DFT results

When a substitutional Cl impurity at the Te site (site 2 of 5) in Pb8Sn2Se5Te5 in P1 (1 of 10 replaced) is calculated with DFT-PBEsol, the a-axis length is 4.431 angstrom, the unit-cell parameter b is 7.592 angstrom, the cell length c is 18.18 angstrom, the ⟨d⟩ from the doped site to its 6 NNs is 3.230 angstrom and the ΔV_atom/V_atom is -0.308 %.
We ran DFT-HSE06 on ScAuSnS2Se (010) in Cmcm (film 14.0 angstroms in thickness) and found that its surface energy per unit area is 0.16 J m⁻².
When WVO4 in Pmn21 is calculated with r²SCAN+rVV10, the magnetization M is 0.35 Bohr magnetons per atom.
When the (11-20) surface of Li2BaSrSb2 in P-3m1 (4.8 Å film) is calculated with DFT-HSE06, the computed band gap is 1.27 eV.
When a substitutional Te impurity at the Se site in YScSe2 in R-3m (1 of 14 replaced) is calculated with DFT-PBEsol, the energy of substitution is 1.10 eV.
We ran DFT-PBEsol on the (110) surface of Sn2SSe2Te in Imm2 (5.4 Å film) and found that its E_vac − EF is 4.71 eV.
We ran PET-OMat-S (machine-learned potential) on YNbSi in I4/mmm and found that its lowest zone-center optical phonon frequency (negative if imaginary) is 122.4 cm-1.
We ran DFT-PBEsol on the (10-10) surface of TaFeB in P-62m (10.2 Å film) (remark: doubtful) and found that its magnetization M is 0.06 Bohr magnetons per atom.